Compound; Symmetry; System; Functional; Result
ReFe2In; Fm-3m; on the lattice of MnFe2In; DFT-PBEsol; "density of states within about 0.2 eV of the Fermi level 1.044 states/eV per atom; mean Fermi velocity 2.082 10⁵ m/s; spin polarisation near the Fermi level 55.28 %; largest spin moment on one atom 0.950 μB"
W2AlSb3; P-4m2; -; rSCAN; density of states within about 0.2 eV of the Fermi level 0.759 states/eV per atom
TaV3Mo4; Pmmm; -; DFT-PBEsol; "density of states within about 0.2 eV of the Fermi level 0.708 states/eV per atom; shear modulus (Hill average) 78.48 GPa; Young's modulus (Hill average) 212.5 GPa; Poisson's ratio (Hill average) 0.354; longitudinal speed of sound in a polycrystal 5.839 km/s; transverse speed of sound in a polycrystal 2.776 km/s"
MoTiSiGe3; C2; -2.25% biaxial strain in the (010) plane; DFT-PBEsol; "density of states within about 0.2 eV of the Fermi level 0.405 states/eV per atom; energy relative to the unstrained cell 17.76 meV/atom; mean in-plane stress, positive in tension -9.059 GPa"
delta-AuSn; P63/mmc; -; WC; "density of states within about 0.2 eV of the Fermi level 0.329 states/eV per atom; mean Fermi velocity 11.47 10⁵ m/s"
Sr2Ni2Si5Ge; Amm2; at 4 GPa; DFT-PBEsol; density of states within about 0.2 eV of the Fermi level 0.293 states/eV per atom
Zr2TaC3; Immm; -; DFT (LDA); density of states within about 0.2 eV of the Fermi level 0.254 states/eV per atom
Zr3Te; Pm-3m; on the lattice of Ti3Te; DFT-HSE06; density of states within about 0.2 eV of the Fermi level 0.863 states/eV per atom